Computed values

With LDA, we obtain for monoclinic HfNbS2Te2 (space group P2/m, No. 10) a theoretical band gap of 0.00 eV.
Calculations on rhombohedral Zn4Al (space group R-3m, No. 166) with HSE06 yield a theoretical band gap of 0.00 eV.
Calculations on monoclinic ZrTiN (space group C2/m, No. 12) with HSE12s yield a theoretical band gap of 0.00 eV.
With r²SCAN, we obtain for a (110)-oriented tetragonal Ti3MoNi2 surface (space group P4/mmm, No. 123) (d_slab = 4.4 Å) a theoretical band gap of 0.00 eV.